DFT results

- Mg$_3$Cd$_2$Zn$_3$O$_8$ (Pm), neutral magnesium vacancy (site 3 of 3), supercell of 32 atoms: HLE16 net spin moment of the cell 2 μB, largest spin moment on one atom 0.595 μB
- Cs$_4$RhO$_4$ (I4/m), nitrogen atom occupying an oxygen lattice site, 1/16 substitution: DFT (r2SCAN) (remark: not the ground state) net spin moment of the cell 9 μB, largest spin moment on one atom 1.477 μB
- BaTa$_6$O$_{16}$ (Amm2), ruthenium atom occupying a tantalum lattice site (site 4 of 4), 16.7% Ru substitution: DFT (PBEsol) (remark: doubtful: the moment doesn't fit the electron count, so bands are partly filled on this k-mesh) net spin moment of the cell 1.4 μB, largest spin moment on one atom 0.686 μB
- vanadium(IV) selenide, iodine atom occupying a selenium lattice site in a sheet, 4.17% I substitution: hybrid DFT (HSE06) net spin moment of the cell 13 μB, largest spin moment on one atom 1.475 μB
- Be$_2$CuGaTe$_4$ (I$\bar{4}$2m), palladium atom occupying a copper lattice site, 1/4 substitution: hybrid DFT (HSE06) (remark: doubtful) net spin moment of the cell 0.999 μB, largest spin moment on one atom 0.356 μB
- GaAl$_4$NAs$_4$ (Cm), neutral nitrogen vacancy, supercell of 50 atoms: r2SCAN+D3(BJ)-ATM net spin moment of the cell 1 μB, largest spin moment on one atom 0.053 μB
- RbH$_2$SeI (Pmma), sulfur atom occupying an iodine lattice site, 1/8 substitution: DFT (LDA) net spin moment of the cell 1 μB, largest spin moment on one atom 0.323 μB
- CdZn$_3$S$_2$Se$_2$ (Amm2), arsenic atom occupying a sulfur lattice site (next to 2 Cd and 2 Zn), 12.5% As substitution: DFT (r2SCAN) (remark: doubtful) net spin moment of the cell 0.332 μB, largest spin moment on one atom 0.076 μB